Computed values

With r2SCAN, we obtain for amorphous Fe76P18Si6 (remark: a learned potential made the glass) a gravimetric density of 6.975 g/cm^3, a CN_avg of 12.0, a bond length (mean) of 2.551 Å and a formation energy per atom (E_form) of -0.128 eV per atom.

With r2SCAN+rVV10, we obtain for melt-quenched amorphous As30Ge20Te50 (remark: a learned potential made the glass) a gravimetric density of 5.283 g/cm^3, a Young modulus of 23.1 GPa, a CN_avg of 2.73, a bond length (mean) of 2.609 Å and a formation energy per atom (E_form) of 0.0764 eV per atom.

Calculations on melt-quenched amorphous Hf0.9Al0.1O1.52N0.29 with r2SCAN (remark: a learned potential made the glass) yield a static k value of 18.6.

Calculations on melt-quenched amorphous Te39.7As27S22.3Ge6Ga5 with HSE06 (remark: a learned potential made the glass) yield a theoretical gap without tail states of 1.48 eV.

With r2SCAN with HSE06's shift, we obtain for amorphous Al75Hf15Sr10 oxide (remark: a learned potential made the glass) a theoretical E_Tauc of 5.73 eV and a refractive index at 633 nm of 1.740.

With r2SCAN+rVV10, we obtain for melt-quenched amorphous Zn0.73Sn0.27O1.27 (remark: a learned potential made the glass) a gravimetric density of 5.977 g/cm^3, a Young modulus of 103 GPa, an avg. CN of cations of 4.69, a bond length (mean) of 2.018 Å and a formation energy per atom (E_form) of -1.62 eV per atom.

Calculations on amorphous Hf43La25Ta25Si7 oxide with r2SCAN+rVV10 (remark: a learned potential made the glass) yield a gravimetric density of 7.780 g/cm^3, a Young modulus of 106 GPa, an avg. CN of cations of 6.30, a bond length (mean) of 2.172 Å and a formation energy per atom (E_form) of -3.53 eV per atom.

Calculations on melt-quenched amorphous TiO2-Ta2O5-Lu2O3 (molar ratio 83.7:12.2:4.1) with r2SCAN+rVV10 (remark: a learned potential made the glass) yield a gravimetric density of 5.303 g/cm^3, a Young modulus of 114 GPa, an avg. CN of cations of 5.70, a bond length (mean) of 1.972 Å and a formation energy per atom (E_form) of -3.27 eV per atom.

With r2SCAN+rVV10, we obtain for melt-quenched amorphous C5N10Si85 (ρ = 2.381 g/cm³) (remark: a learned potential made the glass) a Young modulus of 127 GPa, a bond length (mean) of 2.235 Å, a formation energy per atom (E_form) of 0.0780 eV per atom and a hydrostatic stress (compression positive) of -2.0 GPa.

Calculations on melt-quenched amorphous Si0.93Al0.07O1.11N0.57 with r2SCAN with HSE06's shift (remark: a learned potential made the glass) yield a theoretical E_Tauc of 5.56 eV and a refractive index at 633 nm of 1.670.

With r2SCAN+rVV10, we obtain for melt-quenched amorphous MgO/La2O3-doped HfO2 (16.4 mol% MgO and 2.6 mol% La2O3) (remark: a learned potential made the glass) a gravimetric density of 8.596 g/cm^3, a Young modulus of 142 GPa, an avg. CN of cations of 6.21, a bond length (mean) of 2.130 Å and a formation energy per atom (E_form) of -3.65 eV per atom.

With r2SCAN, we obtain for amorphous Si53Al47 oxide (remark: a learned potential made the glass) a formation energy per atom (ΔEf) of -2.974 eV per atom.

With r2SCAN+D3, we obtain for melt-quenched amorphous Se56.4S26.6Sb12Ge5 (remark: a learned potential made the glass) a formation energy per atom (ΔEf) of -0.0176 eV per atom.

Calculations on melt-quenched amorphous W51N26Zr23 with r2SCAN (remark: a learned potential made the glass) yield a gravimetric density of 12.89 g/cm^3, a CN_avg of 10.4, a bond length (mean) of 2.785 Å and a formation energy per atom (E_form) of -0.330 eV per atom.

Calculations on melt-quenched amorphous Al2O3-TiO2-La2O3-SrO (molar ratio 45.4:38.5:8.5:7.7) with r2SCAN with HSE06's shift (remark: a learned potential made the glass) yield a theoretical E_Tauc of 4.56 eV and a refractive index at 633 nm of 1.869.

With r2SCAN, we obtain for melt-quenched amorphous SiO2-GeO2-Al2O3-ZrO2 (molar ratio 50:23.9:8.7:17.4) (remark: a learned potential made the glass) a static k value of 6.19.

Calculations on melt-quenched amorphous Si0.67Ca0.33O1.26N0.28 with r2SCAN (remark: a learned potential made the glass) yield a static k value of 7.98.

With r2SCAN with HSE06's shift, we obtain for melt-quenched amorphous SiO2-Na2O-ZrO2 (molar ratio 81.1:11.1:7.8) (remark: a learned potential made the glass) a theoretical E_Tauc of 6.36 eV and a refractive index at 633 nm of 1.531.

With r2SCAN with HSE06's shift, we obtain for melt-quenched amorphous Nb2O5-GeO2-Al2O3-TeO2 (molar ratio 14.7:15.3:2.9:67.1) (remark: a learned potential made the glass) a theoretical E_Tauc of 3.73 eV and a refractive index at 633 nm of 2.101.

With r2SCAN, we obtain for melt-quenched amorphous TiO2-Nb2O5 (molar ratio 68.4:31.6) (remark: a learned potential made the glass) a static k value of 27.4.

Calculations on melt-quenched amorphous SnO2-ZnO-Al2O3 (molar ratio 41.4:40.2:18.3) with r2SCAN+rVV10 (remark: a learned potential made the glass) yield a gravimetric density of 5.374 g/cm^3, a Young modulus of 128 GPa, an avg. CN of cations of 5.02, a bond length (mean) of 1.974 Å and a formation energy per atom (E_form) of -2.15 eV per atom.

With r2SCAN, we obtain for melt-quenched amorphous Al2O3-MgO-K2O (molar ratio 60.2:30.5:9.3) (remark: a learned potential made the glass) a static k value of 7.89.

With r2SCAN, we obtain for melt-quenched amorphous Se61As39 (remark: a learned potential made the glass) a static k value of 11.4.

Calculations on melt-quenched amorphous SiO2-B2O3-P2O5-La2O3 (molar ratio 77.3:11.7:6.1:4.9) with r2SCAN with HSE06's shift (remark: a learned potential made the glass) yield a refractive index at 633 nm of 1.513.